Computed values

Sr2ZrSnO6 (P4/mmm) by LDA → enthalpy of formation -3.1 eV atom⁻¹